With r²SCAN, we obtain for S at the coincidence interface of Mo(110) with Ru(0001) (one solute atom per 1.05 nm², matched at 15:16 surface cells, rotated by 24.7°, Ru strained by 3% and 0.9%) (remark: this method missed its lab check; an idealized interface, with no sites tried inside the Ru) an effect of solute on work of separation, per solute atom, Rice-Wang (positive = cohesion-enhancing, negative = embrittling), Mo-side fracture surface carrying the solute of -3.22 eV and a work of separation with solute minus that without, per area (solute on the Mo side of the fracture) of -0.49 J m⁻².

Calculations on Mg substituting for Al at the Σ5 (310)[001] symmetric tilt grain boundary in RuAl with the CsCl structure (solute coverage of one atom per 0.84 nm²) with PBEsol (remark: not checked against measurements) yield a solute-induced change in the work of separation per solute atom in the Rice-Wang model, solute staying where cleavage leaves it (negative = embrittling) of -0.25 eV.

Calculations on interstitial F at the coincidence interface of C54 TiSi2(001) with Ti-terminated TiN(111) (one solute atom per 1.38 nm², matched at 7:19 surface cells, rotated by 4.2°, TiN strained by -3.1% and -3.6%, with a the shortest axis and c the longest) with PBEsol (remark: the same calculation in r2SCAN missed its lab check; an idealized interface, with no sites tried inside the TiN; the host has moments that may be an artifact; the interface was relaxed in a higher electronic state; the conductor would break within itself first) yield a Rice-Wang strengthening energy per solute atom (positive = strengthening, negative = embrittling), solute remaining on the TiN surface of -2.66 eV.

Calculations on interstitial C at the Σ3 (112)[1-10] symmetric tilt grain boundary in CsCl-type NiAl (one solute atom per 0.80 nm²) with r²SCAN (remark: not checked against measurements) yield a Rice-Wang change in work of separation per solute atom, solute at its most stable site on either fracture surface (negative if embrittling) of -0.35 eV, a solute-induced change in work of separation, with the solute at its most stable site on either fracture surface of -0.07 J m⁻² and a solute segregation energy to the free surface of NiAl, interstitial bulk reference, most favourable site on either fracture surface (negative favours segregation) of -1.54 eV.

With RPBE, we obtain for N in an interstitial site at the coincidence boundary between MoSi$_{2}$(110) (tetragonal) and SiC(111) (3C polytype, Si-terminated) (interfacial solute density of one atom per 0.71 nm², 4:9 surface cells in coincidence at 0.1°, SiC side strained by -2% and -2.3%) (remark: the same calculation in r2SCAN missed its lab check; an idealized interface, with no sites tried inside the SiC; includes a transfer of charge that parted faces wouldn't have) a Rice-Wang strengthening energy per solute atom (positive = strengthening, negative = embrittling), solute remaining on the SiC surface of -0.28 eV.

Calculations on Co substituting for Al at the (101)[010] symmetric tilt grain boundary in θ-CuAl2 (one solute atom per 0.92 nm²) with r²SCAN (remark: not checked against measurements; a lower structure of the clean boundary exists) yield a solute-induced change in the work of separation per solute atom in the Rice-Wang model, solute staying where cleavage leaves it (negative = embrittling) of 0.79 eV, a change in ideal work of separation per area, solute remaining where cleavage leaves it of 0.14 J m⁻² and a free surface segregation energy E$_{seg}$ (bulk CuAl$_{2}$ substitutional reference, solute not moved from its as-cleaved site, exothermic negative) of 0.04 eV.

Calculations on interfacial Si in the Cu(111)/N-TiN(111) coincidence interface (N-terminated TiN) (interfacial solute density of one atom per 0.66 nm², 4:3 surface cells in coincidence at 30°, TiN side strained by -2.4% and -2.4%) with RPBE (remark: the same calculation in r2SCAN missed its lab check; an idealized interface, with no sites tried inside the TiN) yield a Rice-Wang strengthening energy per solute atom (positive = strengthening, negative = embrittling), solute remaining on the TiN surface of -0.92 eV.

Calculations on S substituting for Ni at the Σ5 (210)[001] symmetric tilt grain boundary in fluorite NiSi$_{2}$ (solute coverage of one atom per 1.30 nm²) with r²SCAN (remark: not checked against measurements; the cut leaves faces that lie above the crystal's plain ones) yield a Rice-Wang change in work of separation per solute atom, solute at its most stable site on either fracture surface (negative if embrittling) of -2.58 eV, a solute-induced change in work of separation, with the solute at its most stable site on either fracture surface of -0.32 J m⁻² and a solute segregation energy to the free surface of NiSi$_{2}$, substitutional bulk reference, most favourable site on either fracture surface (negative favours segregation) of -5.40 eV.

Calculations on Sn at the Rh(111)/α-quartz SiO$_{2}$(0001) coincidence interface with O-terminated SiO$_{2}$ (interfacial solute density of one atom per 0.81 nm², 13:4 surface cells in coincidence at 13.9°, SiO$_{2}$ side strained by -1.5% and -1.5%) with PBEsol (remark: the same calculation in r2SCAN missed its lab check; an idealized interface, with no sites tried inside the SiO2; the fracture surfaces are metastable; the bare oxygen-rich face may have a lower form) yield an effect of solute on work of separation, per solute atom, Rice-Wang (positive = cohesion-enhancing, negative = embrittling), Rh-side fracture surface carrying the solute of -1.48 eV.

Calculations on an interstitial oxygen atom at the commensurate interface between tetragonal MoSi$_{2}$(110) and the N-terminated (0001) surface of WC-type TaN (interfacial solute density of one atom per 0.71 nm², 4:9 surface cells in coincidence at 0.1°, TaN side strained by 2.8% and 2.5%) with PBEsol (remark: the same calculation in r2SCAN missed its lab check; an idealized interface, with no sites tried inside the TaN; the fracture surfaces are metastable) yield a Rice-Wang strengthening energy per solute atom (positive = strengthening, negative = embrittling), solute remaining on the TaN surface of -0.58 eV.

With RPBE, we obtain for interstitial F at the coincidence interface of Si-terminated CoSi2(111) with Ru(0001) (one solute atom per 0.86 nm², matched at 7:13 surface cells, rotated by 5.2°, Ru strained by 2% and 2%) (remark: the same calculation in r2SCAN missed its lab check; an idealized interface, with no sites tried inside the Ru; the conductor would break within itself first) an effect of solute on work of separation, per solute atom, Rice-Wang (positive = cohesion-enhancing, negative = embrittling), Ru-side fracture surface carrying the solute of -2.46 eV.

With RPBE, we obtain for sulfur impurity at the (11$\bar{2}$1)[1$\bar{1}$00] symmetric tilt boundary in hexagonal close-packed ruthenium (solute coverage of one atom per 0.84 nm²) (remark: only its sign in r2SCAN was checked against measurements) a solute-induced change in the work of separation per solute atom in the Rice-Wang model, solute staying where cleavage leaves it (negative = embrittling) of -2.68 eV.